Simulation summary

[DD-PBE0 on HSE06 geometries] beta-Si3N4 (P63/m), interstitial N, charge -2, spin 1/2, about C1 symmetry (remark: this charge is never the stable one): total nitrogen spin population = 1.00 electrons, total silicon spin population = 0.00 electrons